Computed values

At the DFT-r2SCAN level, As3PSi2Zn2 (space group C2, monoclinic) (remark: signs depend on the cell's orientation) shows a Pockels coefficient r61 of -1.95 pm/V, a Pockels coefficient r12 of -1.90 pm/V, a Pockels coefficient r43 of 1.79 pm/V, a Pockels coefficient r32 of 1.75 pm/V, a Pockels coefficient r41 of 1.60 pm/V and a Pockels coefficient r63 of 1.54 pm/V.
At the DFT-r2SCAN level, TlV3O6(SeO3)2 (space group P63) shows a maximum polar-mode LO frequency ω_LO of 970 cm⁻¹.